Calculated properties

r2SCAN run on Ga3O3(PO4) (R3m), (01-11) face finished: surface energy σ = 1.5 J m-2